Within HSE06 on r²SCAN+rVV10 geometries, ZrO$_{2}$:Sc (Pca2₁, 12.5% cation-site substitution, 3.12% of O sites vacant for charge balance) ((111) film, ε$_{xx}$ = ε$_{yy}$ = 0%, single SQS cell (Zr$_{28}$Sc$_{4}$O$_{62}$), lowest unconstrained switching pathway found, 32 f.u. switched) (remark: not checked against measurements; the polar phase is strongly distorted) is found to have a switching barrier of 10.9 meV per formula unit.
wurtzite Al$_{0.67}$Sc$_{0.33}$N co-doped with Zn (8.33% of cation sites) and Ti (8.33% of cation sites) (0 GPa, one Al$_{24}$Sc$_{16}$Ti$_{4}$Zn$_{4}$N$_{48}$ quasirandom supercell, lowest of the unconstrained ferroelectric switching paths found, 48 formula units) was studied in HSE06 on r²SCAN+rVV10 geometries (remark: not checked against measurements), where its switching barrier equals 39.6 meV per formula unit.
ZrO$_{2}$:In (Pca2₁, 6.25% cation-site substitution, 1.56% of O sites vacant for charge balance) ((001)-oriented film at 0% epitaxial strain, biaxial, one Zr$_{30}$In$_{2}$O$_{63}$ special quasirandom structure, uniform switching in which polar layers become spacers and vice versa) was studied in LDA (remark: not checked against measurements), where its switching barrier equals 34.9 meV per formula unit, its energy of the reversed state relative to the start, with the dopants left in place equals 11.6 meV per formula unit and its spontaneous polarization (half the charge switched along c) equals 52.1 μC/cm².
Within r²SCAN+rVV10, wurtzite Al$_{0.67}$Sc$_{0.33}$N co-doped with Zn (4.17% of cation sites) and Hf (4.17% of cation sites) (0 GPa, one Al$_{28}$Sc$_{16}$Hf$_{2}$Zn$_{2}$N$_{48}$ quasirandom supercell, lowest of the unconstrained ferroelectric switching paths found, 48 formula units) (remark: not checked against measurements) is found to have a switching barrier of 54.7 meV per formula unit.
wurtzite Al$_{0.67}$Sc$_{0.33}$N with substitutional Si (8.33% of cations) and substitutional C (8.33% of anions) (cell relaxed to zero stress, single Al$_{28}$Sc$_{16}$Si$_{4}$C$_{4}$N$_{44}$ SQS, all units switched together via the layered hexagonal phase) was studied in GGA-PBEsol (remark: not checked against measurements), where its switching barrier equals 109.8 meV per formula unit, its energy of the reversed state relative to the start, with the dopants left in place equals 43.7 meV per formula unit and its spontaneous polarization (half the charge switched along c) equals 107.6 μC/cm².
Ca,W-codoped polar orthorhombic ZrO$_{2}$ (Pca2₁) with 6.25% Ca and 6.25% W on the cation sites (cell relaxed to zero stress, single Zr$_{28}$Ca$_{2}$W$_{2}$O$_{64}$ SQS, all units switched together via the tetragonal structure) was studied in GGA-PBEsol (remark: not checked against measurements), where its switching barrier equals 23.6 meV per formula unit, its energy of the reversed state relative to the start, with the dopants left in place equals -8.0 meV per formula unit and its spontaneous polarization (half the charge switched along c) equals 53.1 μC/cm².
wz-ZnO with Sc and compensating vacancies on 8.33% and 4.17% of the cation lattice sites, respectively (0 GPa, one Zn$_{42}$Sc$_{4}$O$_{48}$ quasirandom supercell, lowest of the unconstrained ferroelectric switching paths found, 48 formula units) was studied in r²SCAN+rVV10 (remark: not checked against measurements), where its switching barrier equals 44.5 meV per formula unit.
Within GGA-PBEsol, wurtzite GaN co-doped with Be (16.7% of cation sites) and Si (16.7% of cation sites) (0 GPa, one Ga$_{32}$Be$_{8}$Si$_{8}$N$_{48}$ quasirandom supercell, lowest of the unconstrained ferroelectric switching paths found, 48 formula units) (remark: not checked against measurements) is found to have a switching barrier of 98.9 meV per formula unit.
wurtzite AlN co-doped with Ca (8.33% of cation sites) and Hf (8.33% of cation sites) ((0001) film, ε$_{xx}$ = ε$_{yy}$ = -1%, single SQS cell (Al$_{40}$Ca$_{4}$Hf$_{4}$N$_{48}$), lowest unconstrained switching pathway found, 48 f.u. switched) was studied in HSE06 on r²SCAN+rVV10 geometries (remark: not checked against measurements), where its switching barrier equals 71.6 meV per formula unit.
ferroelectric orthorhombic (Pca2_1) Hf$_{0.5}$Zr$_{0.5}$O$_{2}$ with 1.56% uncompensated oxygen vacancies (per O site) ((111) film, -2% biaxial strain, Hf$_{16}$Zr$_{16}$O$_{63}$ SQS cell, homogeneous polarization switching via the tetragonal phase) was studied in r²SCAN+rVV10 (remark: not checked against measurements), where its switching barrier equals 54.2 meV per formula unit, its energy of the reversed state relative to the start, with the dopants left in place equals 2.4 meV per formula unit, its spontaneous polarization (half the charge switched along c) equals 59.0 μC/cm² and its spontaneous polarization (normal to the film) equals 35.3 μC/cm².
polar orthorhombic (Pca21) HfO2 with Be on 3.12% of the cation sites and compensating vacancies on 1.56% of the O sites ((001) film at -2% biaxial strain, one quasi-random Hf31BeO63 cell, uniform polarization reversal through the tetragonal structure) was studied in r²SCAN (remark: not checked against measurements; the tetragonal structure is distorted), where its switching barrier equals 59.3 meV per formula unit, its energy of the reversed state relative to the start, with the dopants left in place equals 6.0 meV per formula unit and its spontaneous polarization (half the charge switched along c) equals 54.2 μC/cm².
polar orthorhombic (Pca21) HfO2 with Gd on 6.25% of the cation sites and compensating vacancies on 1.56% of the O sites ((001) film at +1% biaxial strain, one quasi-random Hf30Gd2O63 cell, uniform polarization reversal through the tetragonal structure) was studied in GGA-PBEsol (remark: not checked against measurements; the tetragonal structure is no minimum here, so the path may pass by others), where its switching barrier equals 68.7 meV per formula unit, its energy of the reversed state relative to the start, with the dopants left in place equals 19.7 meV per formula unit and its spontaneous polarization (half the charge switched along c) equals 46.3 μC/cm².
Within GGA-PBEsol, wurtzite AlN co-doped with Mg (8.33% of cation sites) and Zr (8.33% of cation sites) (-2% biaxially strained (0001) film, disorder represented by a single Al$_{40}$Mg$_{4}$Zr$_{4}$N$_{48}$ SQS, concerted polarization flip through the flat-layered hexagonal structure) (remark: not checked against measurements) is found to have a switching barrier of 436.2 meV per formula unit, an energy of the reversed state relative to the start, with the dopants left in place of 5.9 meV per formula unit and a spontaneous polarization (half the charge switched along c) of 133.9 μC/cm².
HfO$_{2}$:Gd (Pca2₁, 12.5% cation-site substitution, 3.12% of O sites vacant for charge balance) ((111) film, ε$_{xx}$ = ε$_{yy}$ = 0%, single SQS cell (Hf$_{28}$Gd$_{4}$O$_{62}$), lowest unconstrained switching pathway found, 32 f.u. switched) was studied in r²SCAN+rVV10 (remark: not checked against measurements), where its switching barrier equals 41.0 meV per formula unit.
polar orthorhombic (Pca21) HfO2 with La on 3.12% of the cation sites and V on 3.12% of the cation sites (stress-free, one quasi-random Hf30LaVO64 cell, uniform polarization reversal with oxygen crossing the cation planes, through Pbcm) was studied in r²SCAN+rVV10 (remark: not checked against measurements), where its switching barrier equals 149.5 meV per formula unit, its energy of the reversed state relative to the start, with the dopants left in place equals -1.0 meV per formula unit and its spontaneous polarization (half the charge switched along c) equals 71.8 μC/cm².
Within r²SCAN+rVV10, La,Ta-codoped polar orthorhombic ZrO$_{2}$ (Pca2₁) with 6.25% La and 6.25% Ta on the cation sites ((001)-oriented film at 0% epitaxial strain, biaxial, one Zr$_{28}$La$_{2}$Ta$_{2}$O$_{64}$ special quasirandom structure, uniform switching in which polar layers become spacers and vice versa) (remark: not checked against measurements) is found to have a switching barrier of 27.8 meV per formula unit, an energy of the reversed state relative to the start, with the dopants left in place of -4.0 meV per formula unit and a spontaneous polarization (half the charge switched along c) of 51.4 μC/cm².
La,Nb-codoped polar orthorhombic ZrO$_{2}$ (Pca2₁) with 6.25% La and 6.25% Nb on the cation sites (uniform cation-plane-crossing switching path through Pbcm (oxygen crosses), (001) film, ε$_{biax}$ = 0%, one quasirandom Zr$_{28}$La$_{2}$Nb$_{2}$O$_{64}$ cell) was studied in HSE06 on r²SCAN+rVV10 geometries (remark: not checked against measurements), where its switching barrier equals 154.1 meV per formula unit.
Within r²SCAN+rVV10, wurtzite GaN co-doped with Zn (16.7% of cation sites) and Hf (16.7% of cation sites) ((0001) film, ε$_{xx}$ = ε$_{yy}$ = -2%, single SQS cell (Ga$_{32}$Zn$_{8}$Hf$_{8}$N$_{48}$), lowest unconstrained switching pathway found, 48 f.u. switched) (remark: not checked against measurements) is found to have a switching barrier of 105.8 meV per formula unit.
Hf$_{0.25}$Zr$_{0.75}$O$_{2}$:Ga (Pca2₁, 12.5% cation-site substitution, 3.12% of O sites vacant for charge balance) (0 GPa, one Zr$_{21}$Hf$_{7}$Ga$_{4}$O$_{62}$ quasirandom supercell, lowest of the unconstrained ferroelectric switching paths found, 32 formula units) was studied in r²SCAN (remark: not checked against measurements; the polar phase is strongly distorted), where its switching barrier equals 75.1 meV per formula unit.
wurtzite AlN with Zn on 8.33% of the cation sites and Ti on 8.33% of the cation sites ((0001) film at 0% biaxial strain, one quasi-random Al40Zn4Ti4N48 cell, uniform polarization reversal through the layered hexagonal structure) was studied in HSE06 on r²SCAN+rVV10 geometries (remark: not checked against measurements), where its switching barrier equals 354.0 meV per formula unit.
Hf$_{0.5}$Zr$_{0.5}$O$_{2}$:Ba (Pca2₁, 3.12% cation-site substitution, 1.56% of O sites vacant for charge balance) (uniform cation-plane-crossing switching path through Pbcm (oxygen crosses), (111) film, ε$_{biax}$ = -2%, one quasirandom Zr$_{16}$Hf$_{15}$BaO$_{63}$ cell) was studied in LDA (remark: not checked against measurements), where its switching barrier equals 122.3 meV per formula unit, its energy of the reversed state relative to the start, with the dopants left in place equals -5.3 meV per formula unit and its spontaneous polarization (half the charge switched along c) equals 61.5 μC/cm².
wurtzite GaN doped with 33.3% Lu on the cation sites ((0001) film, ε$_{xx}$ = ε$_{yy}$ = +1%, single SQS cell (Ga$_{32}$Lu$_{16}$N$_{48}$), lowest unconstrained switching pathway found, 48 f.u. switched) was studied in GGA-PBEsol (remark: not checked against measurements), where its switching barrier equals 66.7 meV per formula unit.
wurtzite ZnO doped with 8.33% Mn on the cation sites (cell relaxed to zero stress, single Zn$_{44}$Mn$_{4}$O$_{48}$ SQS, all units switched together via the layered hexagonal phase) was studied in r²SCAN (remark: not checked against measurements; a structure has almost no gap, so the k-mesh may be too coarse), where its switching barrier equals 110.3 meV per formula unit and its energy of the reversed state relative to the start, with the dopants left in place equals 0.0 meV per formula unit.
polar orthorhombic (Pca21) ZrO2 with uncompensated vacancies on 1.56% of the O sites ((111) film at -2% biaxial strain, Zr32O63 cell, uniform polarization reversal with the polar and spacer layers swapping roles) was studied in r²SCAN (remark: not checked against measurements), where its switching barrier equals 29.6 meV per formula unit, its energy of the reversed state relative to the start, with the dopants left in place equals 7.6 meV per formula unit and its spontaneous polarization (half the charge switched along c) equals 56.3 μC/cm².
Within r²SCAN+rVV10, the polar orthorhombic Pca21 phase of HfO$_{2}$ with sulfur on 3.12% of the anion sites (σ = 0, Hf$_{32}$O$_{62}$S$_{2}$ cell, lowest unconstrained +P → −P path found for 32 f.u.) (remark: not checked against measurements; the saddle is unconfirmed) is found to have a switching barrier of 40.5 meV per formula unit.
Within HSE06 on r²SCAN+rVV10 geometries, Pca2_1 Hf$_{0.5}$Zr$_{0.5}$O$_{2}$:Si with 6.25% Si on the cation sublattice and 1.56% uncompensated O vacancies on the O sublattice (cell relaxed to zero stress, single Hf$_{15}$Zr$_{15}$Si$_{2}$O$_{63}$ SQS, all units switched together via the tetragonal structure) (remark: not checked against measurements; the tetragonal structure is distorted) is found to have a switching barrier of 44.9 meV per formula unit.
Within r²SCAN+rVV10, Hf$_{0.5}$Zr$_{0.5}$O$_{2}$:Gd (Pca2₁, 12.5% cation-site substitution, 3.12% of O sites vacant for charge balance) ((001) film, ε$_{xx}$ = ε$_{yy}$ = 0%, single SQS cell (Hf$_{14}$Zr$_{14}$Gd$_{4}$O$_{62}$), lowest unconstrained switching pathway found, 32 f.u. switched) (remark: not checked against measurements) is found to have a switching barrier of 73.5 meV per formula unit.
Within LDA, wz-AlN with Zr and compensating vacancies on 6.25% and 2.08% of the cation lattice sites, respectively ((0001) film, ε$_{xx}$ = ε$_{yy}$ = +2%, single SQS cell (Al$_{44}$Zr$_{3}$N$_{48}$), lowest unconstrained switching pathway found, 48 f.u. switched) (remark: not checked against measurements) is found to have a switching barrier of 63.9 meV per formula unit.
Within HSE06 on r²SCAN+rVV10 geometries, wurtzite ZnS doped with 41.7% Cd on the cation sites (0 GPa, one Zn$_{28}$Cd$_{20}$S$_{48}$ quasirandom supercell, lowest of the unconstrained ferroelectric switching paths found, 48 formula units) (remark: not checked against measurements) is found to have a switching barrier of 63.6 meV per formula unit.
wurtzite AlN with substitutional Hf (2.08% of cations) and substitutional C (2.08% of anions) (cell relaxed to zero stress, single Al$_{47}$HfCN$_{47}$ SQS, all units switched together via the layered hexagonal phase) was studied in LDA (remark: not checked against measurements), where its switching barrier equals 183.1 meV per formula unit, its energy of the reversed state relative to the start, with the dopants left in place equals 3.4 meV per formula unit and its spontaneous polarization (half the charge switched along c) equals 133.2 μC/cm².
Within r²SCAN+rVV10, polar orthorhombic (Pca21) HfO2 with Y on 6.25% of the cation sites and P on 6.25% of the cation sites (stress-free, one quasi-random Hf28Y2P2O64 cell, uniform polarization reversal with oxygen crossing the cation planes, through Pbcm) (remark: not checked against measurements) is found to have a switching barrier of 201.2 meV per formula unit, an energy of the reversed state relative to the start, with the dopants left in place of -3.7 meV per formula unit and a spontaneous polarization (half the charge switched along c) of 82.0 μC/cm².
polar orthorhombic HfO$_{2}$ (No. 29) with 3.12% of the anions replaced by N and 1.56% of the O sites vacant to balance charge ((001) film at -2% biaxial strain, Hf32O61N2 cell, lowest unconstrained path found for polarization reversal in 32 formula units) was studied in GGA-PBEsol (remark: not checked against measurements; the path passes a structure below both polar states), where its switching barrier equals 39.8 meV per formula unit.